{"compound": "Rh2CuS4", "space_group": "I4_1/amd", "system": "neutral native S interstitial (S_{i}), pure-element reservoirs, 28-atom supercell", "method": "PBEsol", "formation energy [eV]": 2.0}
{"compound": "Al2GaInO6", "space_group": "Cm", "system": "neutral O vacancy (VO) (site 2 of 6), pure-element reservoirs, 30-atom supercell", "method": "SevenNet-0 (machine-learned potential)", "remark": "doubtful: it relaxed to a cell whose proportions differ from the given one's by over 8%", "formation energy [eV]": 6.4}
{"compound": "ordered Sn0.75Si0.25C", "space_group": "P-43m", "system": "neutral Si vacancy (VSi), pure-element reservoirs, 32-atom supercell", "method": "LDA", "remark": "doubtful: it includes the strain energy of another functional's geometry", "formation energy [eV]": 8.4}
{"compound": "Hg2Cd4S5Te", "space_group": "P1", "system": "neutral S vacancy (VS) (site 3 of 5), pure-element reservoirs, 24-atom supercell", "method": "PET-OMat-S (machine-learned potential)", "formation energy [eV]": 1.3}
{"compound": "ordered Ga0.5Al0.5Bi", "space_group": "P3m1", "system": "neutral Al vacancy (VAl), pure-element reservoirs, 36-atom supercell", "method": "PET-OMat-S (machine-learned potential)", "formation energy [eV]": 0.9}
{"compound": "Hf5CN4", "space_group": "I4/m", "system": "neutral interstitial H atom (H_{i}), pure-element reservoirs, 30-atom supercell", "method": "LAK", "remark": "doubtful: it includes the strain energy of another functional's geometry", "formation energy [eV]": 1.5}
{"compound": "wurtzite MgO", "system": "neutral O vacancy (VO), supercell of 36 atoms, under magnesium-rich conditions", "method": "PET-OMat-S (machine-learned potential)", "formation energy [eV]": 0.9}
{"compound": "Sn4As3", "space_group": "R-3m", "system": "neutral native Sn interstitial (Sn_{i}), supercell of 28 atoms, under tin-rich conditions", "method": "PET-OMAD-S (machine-learned potential)", "formation energy [eV]": 1.9}
{"compound": "Al3Pt2", "space_group": "P-3m1", "system": "neutral Al-on-Pt antisite (AlPt), supercell of 30 atoms, under aluminum-rich conditions", "method": "PET-OMat-S (machine-learned potential)", "formation energy [eV]": 0.3}
{"compound": "ZnCd2MgS4", "space_group": "P3m1", "system": "neutral Mg vacancy (VMg), pure-element reservoirs, 32-atom supercell", "method": "PET-OMat-S (machine-learned potential)", "formation energy [eV]": 5.4}
{"compound": "ordered Sb2Te2.5Se0.5", "space_group": "P1", "system": "neutral Te vacancy (VTe) (site 1 of 5), pure-element reservoirs, 30-atom supercell", "method": "PBEsol", "formation energy [eV]": 1.3}
{"compound": "GaHf2Sb3", "space_group": "P-4m2", "system": "neutral interstitial B atom (B_{i}), pure-element reservoirs, 24-atom supercell", "method": "PBEsol", "formation energy [eV]": 1.3}
{"compound": "rutile RuO2", "system": "neutral interstitial C atom (C_{i}), supercell of 24 atoms, under ruthenium-rich conditions", "method": "r2SCAN", "remark": "doubtful", "formation energy [eV]": 3.0}
{"compound": "ordered WSe0.25S1.75", "system": "neutral S vacancy (VS) (site 1 of 3) in a sheet, pure-element reservoirs, 36-atom supercell", "method": "PBE", "remark": "doubtful: it includes the strain energy of another functional's geometry", "formation energy [eV]": 2.8}
{"compound": "rock-salt TiN", "space_group": "Fm-3m", "system": "neutral N interstitial, 32-atom cell, N-rich", "method": "AM05", "remark": "doubtful: it includes the strain energy of another functional's geometry", "formation energy [eV]": 4.0}
{"compound": "1T-PtTe2", "system": "neutral Te-on-Pt antisite (TePt), supercell of 27 atoms, under platinum-rich conditions", "method": "PBE", "remark": "doubtful", "formation energy [eV]": 2.4}
{"compound": "Al2SeS", "space_group": "P-6m2", "system": "neutral S vacancy, under +1.5% of biaxial strain in the (0001) plane (on the ordered crystal's own axes), 32-atom cell, from the pure elements", "method": "PBE+D3", "remark": "doubtful: it includes the strain energy of another functional's geometry", "formation energy [eV]": 3.9}
{"compound": "CSi3", "space_group": "P3m1", "system": "neutral native C interstitial (C_{i}), supercell of 36 atoms, under silicon-rich conditions", "method": "r2SCAN+D4", "remark": "doubtful: it includes the strain energy of another functional's geometry", "formation energy [eV]": 0.1}
{"compound": "zinc blende HfC", "space_group": "F-43m", "system": "neutral interstitial Cu atom (Cu_{i}), supercell of 32 atoms, under hafnium-rich conditions", "method": "vdW-DF-cx", "remark": "doubtful: it includes the strain energy of another functional's geometry", "formation energy [eV]": -0.6}
{"compound": "InBi2SbTe3Se3", "system": "neutral Sb-on-Bi antisite (SbBi) (next to 4 Se and 2 Te) in a sheet, pure-element reservoirs, 20-atom supercell", "method": "PBE+D3", "remark": "doubtful: it includes the strain energy of another functional's geometry", "formation energy [eV]": 0.4}
{"compound": "SrCa3Hg2Sn2", "space_group": "P-4m2", "system": "neutral Sr-on-Ca antisite (site 2 of 3), 32-atom cell, from the pure elements", "method": "r2SCAN+D3(BJ)-ATM+SOC", "remark": "doubtful: it includes the strain energy of another functional's geometry", "formation energy [eV]": -0.1}
{"compound": "TaWC2", "space_group": "P-6m2", "system": "neutral W vacancy, 32-atom cell, from the pure elements", "method": "PBEsol", "formation energy [eV]": 2.8}
{"compound": "K2TaNbO6", "space_group": "Fm-3m", "system": "neutral Ta-on-Nb antisite, 40-atom cell, from the pure elements", "method": "PBE", "remark": "doubtful: it includes the strain energy of another functional's geometry", "formation energy [eV]": -0.8}
{"compound": "CsCl-type IrLu", "system": "neutral Lu vacancy (VLu), supercell of 32 atoms, under iridium-rich conditions", "method": "r2SCAN", "formation energy [eV]": 2.4}